Relaxed structures from a DFT study of Mg on Si's site at the C core of the 90° Shockley partial in SiC (F-43m)

They can include metastable forms and reference structures, such as a clean host or a free molecule. Learned potentials proposed many of the starting structures, and made any amorphous part.

The defect in the dipole's cell (C288MgSi287, net moment 2 μB), relaxed in r2SCAN:
576
Lattice="15.0888 -15.1411 0.0158 16.9147 15.1411 -0.0209 0 0 12.3218" pbc="T T T"
C 15.708 -12.927 0.017
Si 17.457 -12.286 0.017
C 12.052 -10.412 0.018
C 17.393 -10.399 0.011
Si 13.835 -9.778 0.016
C 8.439 -7.868 0.015
C 13.822 -7.882 0.01
Si 15.607 -7.255 0.008
Si 10.24 -7.235 0.006
C 15.644 -5.364 0.006
C 20.919 -5.39 0.003
Si 22.688 -4.802 0.017
Si 6.601 -4.692 0.014
Si 12.09 -4.713 0.003
Si 17.43 -4.736 0.002
C 22.727 -2.921 0.013
C 27.837 -2.91 0.007
C 6.527 -2.801 0.009
C 12.195 -2.821 0.001
Si 2.88 -2.197 0.014
Si 14.033 -2.197 0.002
C 2.628 -0.31 0.033
C 14.293 -0.313 0.002
Si 0.824 0.323 0.005
Si 6.053 0.362 0.021
C 16.277 2.211 -0.004
C 27.261 2.176 0.011
Si 29.046 2.833 0.008
Si 12.824 2.899 -0.001
C 18.153 4.732 -0.001
C 23.547 4.684 0.025
C 12.867 4.764 0.004
Si 25.346 5.348 0.001
Si 14.63 5.377 0.001
Si 19.95 5.354 0.003
C 9.339 7.239 -0.005
C 14.637 7.254 0.004
C 19.967 7.252 0.002
Si 11.103 7.849 0.017
Si 16.403 7.884 -0.002
Si 21.756 7.889 0.008
C 11.077 9.713 0.044
C 16.368 9.767 -0.006
C 21.733 9.79 -0.001
Si 12.824 10.352 0.006
Si 18.131 10.406 -0.006
C 18.037 12.294 -0.013
Si 14.468 12.907 -0.005
Si 24.481 -2.363 0.148
Si 10.915 0.502 0.138
Si 23.54 2.757 0.056
C 25.005 -0.543 0.504
C 26.423 -0.593 1.057
Si 8.814 0.506 1.169
C 20.03 -10.369 1.532
C 11.13 -7.878 1.55
C 16.49 -7.886 1.547
C 21.773 -7.887 1.537
Si 18.259 -7.254 1.544
Si 23.543 -7.301 1.548
C 18.289 -5.371 1.543
C 7.55 -5.292 1.55
C 12.967 -5.349 1.549
Si 20.063 -4.758 1.543
Si 9.368 -4.657 1.511
Si 14.772 -4.729 1.547
C 20.144 -2.873 1.536
C 14.879 -2.836 1.547
C 9.411 -2.729 1.451
Si 21.916 -2.281 1.549
Si 16.695 -2.205 1.537
Si 11.338 -2.15 1.527
C 22.169 -0.389 1.478
C 16.936 -0.318 1.523
Si 18.76 0.31 1.493
Si 30.196 0.297 1.54
C 3.261 2.227 1.538
C 13.647 2.22 1.54
C 18.96 2.198 1.524
C 8.449 2.319 1.467
Si 15.425 2.85 1.538
Si 20.793 2.804 1.528
Si 4.982 2.902 1.52
Si 10.2 2.947 1.525
C 15.495 4.736 1.54
C 20.846 4.708 1.54
C 26.231 4.698 1.529
C 10.22 4.795 1.537
Si 6.695 5.399 1.508
Si 11.989 5.38 1.543
Si 17.275 5.367 1.539
C 17.292 7.256 1.54
C 22.668 7.254 1.55
Si 13.748 7.872 1.545
Si 19.072 7.89 1.541
C 13.715 9.749 1.546
C 19.043 9.785 1.538
Si 15.47 10.387 1.533
Si 20.823 10.431 1.538
C 15.383 12.26 1.518
Si 17.118 12.926 1.525
C 16.919 14.817 1.51
C 13.044 -12.944 1.563
Si 14.808 -12.301 1.561
C 14.736 -10.408 1.554
Si 11.128 -9.796 1.559
Si 16.504 -9.774 1.551
Si 12.93 -7.251 1.551
Si 7.544 -7.224 1.56
C 23.534 -5.455 1.555
Si 25.281 -4.851 1.622
C 3.828 -2.814 1.559
Si 26.93 -2.359 1.559
Si 5.612 -2.143 1.571
C 5.341 -0.257 1.616
C 11.756 -0.298 1.589
Si 3.484 0.342 1.568
Si 13.5 0.329 1.558
C 24.38 2.096 1.641
Si 26.264 2.759 1.57
Si 22.654 5.329 1.565
C 11.989 7.243 1.554
C 25.233 -3.011 1.705
Si 23.914 0.225 1.853
C 9.093 -0.275 2.896
Mg 27.481 0.248 2.851
Si 8.601 -2.102 3.024
Si 21.339 0.268 3.011
Si 7.578 2.947 3.016
C 7.58 4.801 3.043
C 15.714 -12.931 3.097
Si 17.462 -12.29 3.098
C 12.056 -10.405 3.097
C 17.394 -10.404 3.09
Si 13.835 -9.778 3.094
Si 19.148 -9.763 3.083
C 8.44 -7.872 3.099
C 13.825 -7.882 3.089
C 19.131 -7.89 3.083
Si 15.608 -7.255 3.087
Si 20.894 -7.277 3.079
Si 10.236 -7.225 3.087
C 15.646 -5.365 3.085
C 20.901 -5.419 3.083
C 10.257 -5.297 3.073
Si 22.667 -4.85 3.089
Si 12.081 -4.701 3.088
Si 17.43 -4.736 3.082
Si 6.653 -4.634 3.096
C 22.672 -3.022 3.085
C 27.86 -2.884 3.094
C 12.165 -2.803 3.097
C 17.534 -2.848 3.078
C 6.648 -2.667 3.095
Si 2.871 -2.199 3.094
Si 14.024 -2.19 3.09
Si 19.323 -2.225 3.074
C 29.495 -0.416 3.06
C 2.633 -0.309 3.093
C 14.296 -0.307 3.11
C 19.546 -0.337 3.05
Si 0.829 0.316 3.082
Si 10.865 0.348 3.092
Si 16.103 0.324 3.083
C 11.015 2.238 3.06
C 16.285 2.211 3.075
C 21.656 2.155 3.09
C 27.204 2.328 3.085
C 5.823 2.351 3.071
Si 18.086 2.84 3.07
Si 29.013 2.822 3.079
Si 12.79 2.855 3.075
C 12.846 4.735 3.082
C 18.159 4.734 3.076
C 23.546 4.68 3.124
Si 25.351 5.341 3.091
Si 9.343 5.398 3.073
Si 14.619 5.362 3.08
Si 19.957 5.358 3.08
C 14.63 7.244 3.083
C 9.339 7.252 3.08
C 19.978 7.263 3.08
Si 11.109 7.846 3.1
Si 16.399 7.88 3.08
Si 21.772 7.906 3.085
C 11.093 9.701 3.124
C 16.363 9.764 3.078
C 21.764 9.83 3.078
Si 12.831 10.361 3.09
Si 18.127 10.405 3.076
C 18.031 12.292 3.07
Si 14.518 12.903 3.069
Si 6.015 0.501 3.218
Si 23.533 2.754 3.179
Si 24.353 -2.353 3.266
C 23.849 -0.513 3.719
Si 8.108 0.512 4.253
C 22.305 -0.503 4.393
C 13.04 -12.945 4.634
Si 14.806 -12.304 4.636
C 14.735 -10.41 4.634
C 20.03 -10.364 4.632
Si 11.146 -9.772 4.636
Si 16.503 -9.776 4.631
C 11.14 -7.864 4.628
C 16.489 -7.888 4.628
C 21.778 -7.881 4.62
Si 18.258 -7.256 4.623
Si 23.548 -7.285 4.636
Si 7.543 -7.224 4.64
Si 12.936 -7.245 4.628
C 18.287 -5.376 4.623
C 23.546 -5.429 4.641
C 7.549 -5.295 4.636
C 12.972 -5.348 4.624
Si 20.059 -4.768 4.621
Si 9.365 -4.659 4.626
Si 14.775 -4.729 4.624
C 20.134 -2.893 4.617
C 3.811 -2.832 4.628
C 14.885 -2.84 4.623
C 9.403 -2.731 4.622
Si 21.905 -2.329 4.607
Si 26.977 -2.271 4.636
Si 16.697 -2.204 4.619
Si 5.578 -2.144 4.632
C 16.938 -0.319 4.617
Si 13.436 0.341 4.646
Si 18.74 0.315 4.597
Si 30.196 0.293 4.589
C 3.255 2.228 4.627
C 13.636 2.222 4.619
C 18.947 2.204 4.613
C 8.439 2.321 4.551
Si 15.422 2.847 4.615
Si 20.773 2.82 4.616
Si 26.338 2.841 4.638
Si 4.978 2.909 4.623
Si 10.195 2.902 4.598
C 15.493 4.734 4.619
C 20.839 4.72 4.624
C 26.266 4.746 4.642
C 10.216 4.767 4.608
Si 22.647 5.342 4.647
Si 6.699 5.399 4.594
Si 11.984 5.37 4.624
Si 17.275 5.364 4.617
C 11.988 7.236 4.636
C 17.291 7.253 4.62
C 22.665 7.261 4.63
Si 13.749 7.867 4.625
Si 19.071 7.885 4.62
C 13.719 9.742 4.625
C 19.039 9.778 4.617
Si 15.472 10.386 4.624
Si 20.817 10.422 4.617
C 15.387 12.261 4.621
Si 17.123 12.928 4.615
C 16.935 14.821 4.618
Si 25.304 -4.827 4.68
C 25.284 -2.973 4.733
Si 11.296 -2.152 4.652
C 26.702 -0.423 4.668
C 5.169 -0.282 4.685
C 11.576 -0.268 4.694
Si 3.423 0.334 4.653
C 24.553 2.151 4.738
Si 24.989 0.279 4.939
C 7.828 -0.282 5.964
Si 21.507 0.262 6.038
Si 19.334 -2.221 6.148
Si 8.321 -2.136 6.096
C 19.63 -0.338 6.095
C 29.38 -0.343 6.144
Si 16.092 0.323 6.149
Si 27.586 0.275 6.104
C 21.687 2.16 6.132
C 5.875 2.257 6.148
Si 7.588 2.935 6.104
C 7.579 4.79 6.128
Si 9.345 5.387 6.147
Si 14.482 12.904 6.15
C 15.713 -12.926 6.181
Si 17.46 -12.285 6.178
C 12.054 -10.411 6.176
C 17.396 -10.397 6.172
Si 13.836 -9.777 6.174
Si 19.148 -9.743 6.165
C 8.438 -7.865 6.185
C 13.823 -7.881 6.17
C 19.138 -7.869 6.164
Si 15.608 -7.254 6.168
Si 20.906 -7.255 6.161
Si 10.24 -7.233 6.169
C 15.644 -5.363 6.166
C 20.928 -5.382 6.164
C 10.272 -5.322 6.154
Si 22.701 -4.787 6.179
Si 6.601 -4.691 6.175
Si 12.09 -4.712 6.164
Si 17.431 -4.735 6.163
C 22.755 -2.901 6.178
C 27.855 -2.922 6.17
C 6.526 -2.8 6.171
C 12.195 -2.821 6.162
C 17.537 -2.845 6.159
Si 2.882 -2.197 6.181
Si 14.033 -2.196 6.163
C 2.635 -0.309 6.207
C 14.293 -0.313 6.163
Si 0.834 0.321 6.184
Si 6.053 0.362 6.182
C 16.277 2.211 6.156
C 27.266 2.171 6.173
C 11.072 2.347 6.153
Si 18.079 2.842 6.152
Si 23.541 2.764 6.222
Si 29.046 2.831 6.16
Si 12.824 2.899 6.159
C 18.153 4.732 6.159
C 23.546 4.69 6.19
C 12.867 4.765 6.165
Si 14.63 5.378 6.162
Si 19.95 5.355 6.163
Si 25.346 5.351 6.174
C 9.341 7.241 6.156
C 14.637 7.255 6.165
C 19.967 7.253 6.163
Si 11.105 7.851 6.178
Si 16.404 7.884 6.163
Si 21.756 7.889 6.168
C 11.084 9.715 6.205
C 16.369 9.766 6.164
C 21.732 9.79 6.16
Si 12.833 10.353 6.166
Si 18.132 10.406 6.159
C 18.04 12.293 6.157
Si 24.527 -2.321 6.324
Si 10.915 0.502 6.298
C 25.051 -0.501 6.766
Si 8.814 0.507 7.329
C 26.594 -0.49 7.491
C 9.411 -2.729 7.612
C 22.162 -0.381 7.635
C 8.449 2.32 7.628
C 13.055 -12.934 7.717
Si 14.816 -12.295 7.718
C 14.738 -10.405 7.714
C 20.032 -10.367 7.693
Si 11.13 -9.8 7.716
Si 16.506 -9.771 7.711
C 11.129 -7.882 7.711
C 16.491 -7.884 7.708
C 21.776 -7.883 7.698
Si 12.929 -7.252 7.711
Si 18.261 -7.252 7.705
Si 23.547 -7.295 7.708
Si 7.543 -7.221 7.724
C 12.966 -5.35 7.71
C 18.291 -5.37 7.703
C 23.543 -5.447 7.715
C 7.549 -5.29 7.713
Si 20.066 -4.755 7.703
Si 9.367 -4.657 7.672
Si 14.771 -4.729 7.707
C 20.147 -2.87 7.695
C 3.83 -2.814 7.723
C 14.878 -2.836 7.708
Si 21.921 -2.273 7.704
Si 26.969 -2.326 7.713
Si 16.694 -2.204 7.697
Si 5.613 -2.143 7.734
Si 11.338 -2.15 7.688
C 16.934 -0.318 7.684
Si 3.489 0.344 7.735
Si 13.5 0.329 7.719
Si 18.758 0.311 7.654
Si 30.185 0.312 7.685
C 3.263 2.229 7.701
C 13.647 2.22 7.7
C 18.959 2.198 7.685
Si 26.269 2.738 7.712
Si 15.425 2.85 7.699
Si 20.792 2.805 7.689
Si 4.984 2.904 7.681
Si 10.201 2.947 7.685
C 15.495 4.737 7.702
C 20.845 4.71 7.702
C 26.24 4.677 7.704
C 10.22 4.796 7.698
Si 22.651 5.334 7.727
Si 6.697 5.401 7.669
Si 11.99 5.381 7.704
Si 17.276 5.366 7.701
C 11.99 7.243 7.715
C 17.292 7.256 7.703
C 22.666 7.257 7.712
Si 13.749 7.872 7.707
Si 19.073 7.889 7.703
C 13.717 9.748 7.71
C 19.044 9.785 7.702
Si 15.467 10.393 7.701
Si 20.823 10.431 7.7
C 15.376 12.278 7.694
Si 17.115 12.929 7.693
C 16.898 14.82 7.692
Si 25.293 -4.839 7.781
C 5.344 -0.256 7.78
C 11.756 -0.298 7.75
C 24.379 2.113 7.811
C 25.266 -2.996 7.868
Si 23.907 0.239 8.013
C 9.092 -0.275 9.057
Si 27.405 0.275 9.108
Si 19.149 -9.761 9.244
C 13.823 -7.886 9.25
C 19.131 -7.889 9.244
Si 15.607 -7.256 9.247
Si 20.894 -7.276 9.24
Si 10.236 -7.228 9.248
C 15.644 -5.366 9.245
C 20.902 -5.419 9.243
C 10.257 -5.299 9.234
Si 22.667 -4.849 9.247
Si 12.081 -4.702 9.249
Si 17.429 -4.736 9.242
C 22.672 -3.023 9.24
C 17.532 -2.849 9.238
Si 19.321 -2.225 9.232
Si 8.602 -2.102 9.185
C 19.543 -0.337 9.211
C 29.282 -0.334 9.183
Si 0.825 0.322 9.242
Si 16.103 0.323 9.244
Si 21.335 0.268 9.168
C 11.015 2.238 9.221
C 16.284 2.211 9.237
C 27.242 2.172 9.227
C 5.825 2.352 9.233
Si 18.086 2.839 9.231
Si 29.034 2.823 9.227
Si 7.58 2.948 9.177
Si 12.79 2.855 9.236
C 12.847 4.735 9.243
C 18.159 4.732 9.237
C 7.58 4.801 9.204
Si 25.35 5.336 9.248
Si 9.343 5.399 9.233
Si 14.619 5.363 9.242
Si 19.956 5.357 9.242
C 14.63 7.245 9.246
C 9.339 7.252 9.241
C 19.978 7.263 9.241
Si 16.398 7.881 9.243
Si 21.771 7.907 9.247
C 16.362 9.768 9.242
C 21.764 9.83 9.24
Si 18.127 10.405 9.239
C 18.029 12.294 9.234
Si 14.467 12.918 9.222
C 15.716 -12.927 9.259
Si 17.465 -12.286 9.259
C 12.05 -10.418 9.255
C 17.395 -10.402 9.251
Si 13.834 -9.781 9.253
C 8.44 -7.877 9.26
Si 6.653 -4.633 9.258
C 27.848 -2.902 9.263
C 12.165 -2.804 9.258
C 6.649 -2.666 9.257
Si 2.87 -2.199 9.256
Si 14.023 -2.191 9.251
C 2.628 -0.307 9.256
C 14.296 -0.307 9.271
Si 10.865 0.348 9.253
C 21.655 2.156 9.251
Si 23.527 2.765 9.336
C 23.543 4.687 9.287
Si 11.108 7.846 9.26
C 11.091 9.698 9.286
Si 12.828 10.359 9.254
Si 24.352 -2.348 9.41
Si 6.018 0.502 9.379
C 23.829 -0.516 9.851
Si 8.11 0.512 10.416
C 22.3 -0.509 10.551
C 26.719 -0.368 10.673
Si 30.15 0.31 10.747
C 8.44 2.322 10.712
C 13.036 -12.937 10.794
Si 14.808 -12.301 10.797
C 14.733 -10.409 10.795
C 20.029 -10.364 10.793
Si 11.148 -9.779 10.796
Si 16.502 -9.776 10.792
C 11.139 -7.87 10.788
C 16.487 -7.888 10.788
C 21.777 -7.882 10.781
Si 18.256 -7.257 10.784
Si 23.546 -7.287 10.796
Si 7.542 -7.224 10.798
Si 12.935 -7.248 10.789
C 12.971 -5.351 10.785
C 18.284 -5.378 10.783
C 23.541 -5.432 10.801
C 7.549 -5.295 10.795
Si 20.056 -4.771 10.78
Si 25.298 -4.83 10.838
Si 9.365 -4.66 10.786
Si 14.774 -4.73 10.785
C 20.129 -2.896 10.775
C 3.812 -2.832 10.788
C 14.885 -2.841 10.784
C 9.404 -2.731 10.782
Si 21.897 -2.336 10.76
Si 26.954 -2.265 10.785
Si 11.296 -2.152 10.813
Si 16.696 -2.205 10.779
Si 5.579 -2.145 10.793
C 5.171 -0.282 10.845
C 16.938 -0.32 10.779
Si 3.425 0.336 10.811
Si 13.436 0.34 10.807
Si 18.74 0.313 10.759
C 3.255 2.229 10.788
C 13.636 2.222 10.78
C 18.947 2.203 10.774
Si 15.422 2.846 10.776
Si 20.773 2.819 10.777
Si 26.334 2.818 10.796
Si 4.979 2.909 10.784
Si 10.195 2.902 10.759
C 15.493 4.734 10.781
C 20.838 4.719 10.786
C 26.275 4.719 10.784
C 10.216 4.767 10.769
Si 22.645 5.343 10.808
Si 6.698 5.398 10.755
Si 11.984 5.37 10.785
Si 17.275 5.363 10.778
C 11.987 7.235 10.797
C 17.291 7.252 10.78
C 22.664 7.261 10.792
Si 13.748 7.867 10.788
Si 19.071 7.884 10.781
C 13.715 9.744 10.789
C 19.04 9.777 10.777
Si 15.464 10.396 10.78
Si 20.818 10.421 10.778
C 15.367 12.287 10.771
Si 17.111 12.93 10.771
C 16.888 14.823 10.756
C 25.271 -2.975 10.889
C 11.576 -0.268 10.855
C 24.55 2.146 10.887
Si 24.961 0.265 11.052
C 7.828 -0.283 12.126
Si 21.511 0.257 12.198
Si 27.554 0.3 12.191
Si 19.146 -9.746 12.325
C 19.134 -7.873 12.325
Si 20.902 -7.261 12.321
C 10.272 -5.323 12.314
C 17.536 -2.846 12.32
Si 19.333 -2.224 12.309
Si 8.321 -2.136 12.257
C 19.633 -0.341 12.258
C 29.342 -0.338 12.31
Si 16.092 0.323 12.311
C 21.687 2.155 12.292
C 5.875 2.256 12.309
C 11.071 2.347 12.314
Si 18.079 2.842 12.313
Si 7.588 2.934 12.265
C 7.578 4.789 12.289
Si 9.344 5.385 12.308
